| Crystal | Symmetry | Case | Method | Remark | Result |
|---|---|---|---|---|---|
| PdCuZn2 | P4/mmm | Ag substituting for Pd, 1 in 8 | HSE06 | - | D(E) averaged from about 0.4 eV below to about 0.4 eV above EF 0.260 states/eV per atom |
| tetragonal ZrRhAl₅ | P4/mmm | neutral point defect Rhᵢ, 28-site supercell | HSE06 | - | D(E) averaged from about 0.4 eV below to about 0.4 eV above EF 0.225 states/eV per atom |
| rhombohedral Nb₂Cr₃Al | R-3m | neutral point defect Al_Cr, 24-site supercell | PBEsol | - | D(E) averaged from about 0.4 eV below to about 0.4 eV above EF 0.724 states/eV per atom |
| monoclinic ordered Ta₀.₃₇₅Nb₀.₆₂₅P | Cm | - | HSE06 | - | D(E) averaged from about 0.4 eV below to about 0.4 eV above EF 0.130 states/eV per atom |
| Mg4Rh5Zn | P4/mmm | - | r2SCAN | - | D(E) averaged from about 0.4 eV below to about 0.4 eV above EF 0.659 states/eV per atom |
| orthorhombic Pd₄Cu | Fmmm | - | optB86b-vdW | - | D(E) averaged from about 0.4 eV below to about 0.4 eV above EF 1.403 states/eV per atom |
| tetragonal MgLa₂Al₇ | P-4m2 | point defect Ga_Al (site 1 of 5), 1-in-28 replacement | r2SCAN | - | D(E) averaged from about 0.4 eV below to about 0.4 eV above EF 0.440 states/eV per atom |
| hexagonal CaPt₃Cu₂ | P6/mmm | neutral point defect V_Cu, 36-site supercell | r2SCAN | - | D(E) averaged from about 0.4 eV below to about 0.4 eV above EF 0.558 states/eV per atom |
| triclinic Ta₃Nb₂TiC₆ | P1 | - | r²SCAN-L | - | D(E) averaged from about 0.4 eV below to about 0.4 eV above EF 0.335 states/eV per atom |
| PtNb2S4Se2 | C2/m | neutral S vacancy (next to 3 Nb), 27-atom cell | r2SCAN | - | D(E) averaged from about 0.4 eV below to about 0.4 eV above EF 0.260 states/eV per atom |
| tetragonal TiWN | I4₁md | point defect S_N, 1-in-10 replacement | HSEsol | - | D(E) averaged from about 0.4 eV below to about 0.4 eV above EF 0.372 states/eV per atom |
| CaSn2Sb | P4/mmm | - | LDA | - | D(E) averaged from about 0.4 eV below to about 0.4 eV above EF 0.503 states/eV per atom |
| Hf3NbAl2C2 | P3m1 | neutral C-on-Al antisite (next to 6 Al and 6 Hf), 32-atom cell | PBEsol | - | D(E) averaged from about 0.4 eV below to about 0.4 eV above EF 0.366 states/eV per atom |
| MgTiFe4 | F-43m | Ag substituting for Mg, 1 in 4 | MVS | doubtful | D(E) averaged from about 0.4 eV below to about 0.4 eV above EF 0.722 states/eV per atom; degree of spin polarisation around EF -53.53 %; net μ_spin per cell 32.16 μB; maximum atom-resolved spin moment 2.614 μB |
| TiMo2TaS8 | P-6m2 | neutral Ta-on-Mo antisite, 36-atom cell | vdW-DF2 | - | D(E) averaged from about 0.4 eV below to about 0.4 eV above EF 0.435 states/eV per atom |
| tetragonal Ta₃Cr | P4/mmm | neutral point defect Bᵢ, 32-site supercell | BLYP | - | D(E) averaged from about 0.4 eV below to about 0.4 eV above EF 1.058 states/eV per atom |
| Co5Te6 | R-3 | - | LDA | - | D(E) averaged from about 0.4 eV below to about 0.4 eV above EF 0.791 states/eV per atom |
| MgPt8 | I4/mmm | Ni substituting for Pt (next to 1 Mg and 11 Pt), 1 in 24 | r2SCAN | - | D(E) averaged from about 0.4 eV below to about 0.4 eV above EF 0.983 states/eV per atom |
| corundum-type titanium(III) oxide | R-3c | - | r²SCAN+rVV10 | - | D(E) averaged from about 0.4 eV below to about 0.4 eV above EF 0.532 states/eV per atom |
| AlB2-type vanadium diboride | - | point defect Al_B, 1-in-16 replacement | r²SCAN+SOC | - | D(E) averaged from about 0.4 eV below to about 0.4 eV above EF 0.385 states/eV per atom |
| triclinic Ti₂Al₅ | P-1 | - | HSEsol | - | D(E) averaged from about 0.4 eV below to about 0.4 eV above EF 0.415 states/eV per atom |
| triclinic Zr₂Pd₃Te₁₀ | P-1 | - | HSE06 | - | D(E) averaged from about 0.4 eV below to about 0.4 eV above EF 0.357 states/eV per atom |
| BaCoGa6 | P4/mmm | Zn substituting for Ga (next to 5 Ga), 8.33% Zn | PBEsol | - | D(E) averaged from about 0.4 eV below to about 0.4 eV above EF 0.517 states/eV per atom |
| cubic AgCu₄Sn | F-43m | point defect Sb_Sn, 1-in-4 replacement | SOGGA | - | D(E) averaged from about 0.4 eV below to about 0.4 eV above EF 0.340 states/eV per atom |
| tetragonal Ca₅Mg₄Y | P4/mmm | - | r²SCAN+D3(BJ)-ATM | - | D(E) averaged from about 0.4 eV below to about 0.4 eV above EF 1.009 states/eV per atom |
| Ti2TaRuAl4 | Pmm2 | neutral Al vacancy (site 1 of 4), 32-atom cell | HSE06 | - | D(E) averaged from about 0.4 eV below to about 0.4 eV above EF 0.496 states/eV per atom |
| A7 antimony | - | point defect Mg_Sb, 1-in-32 replacement | HSE12s | - | D(E) averaged from about 0.4 eV below to about 0.4 eV above EF 0.167 states/eV per atom |
| Pb2TiNbO6 | P4/mmm | - | TM | - | D(E) averaged from about 0.4 eV below to about 0.4 eV above EF 0.269 states/eV per atom |
| trigonal Au₆GeBi₂ | P-3 | - | HSE06 | - | D(E) averaged from about 0.4 eV below to about 0.4 eV above EF 0.278 states/eV per atom |
| NbMo2Si6 | C222 | - | r²SCAN+rVV10+SOC | - | D(E) averaged from about 0.4 eV below to about 0.4 eV above EF 0.255 states/eV per atom |
| hexagonal SrPdAu₄ | P-6m2 | - | HSE06 | doubtful | D(E) averaged from about 0.4 eV below to about 0.4 eV above EF 0.210 states/eV per atom |
| tetragonal Y₂CdGe₂ | P4/mbm | point defect Ga_Ge, 1-in-12 replacement | r²SCAN+SOC | - | D(E) averaged from about 0.4 eV below to about 0.4 eV above EF 0.309 states/eV per atom |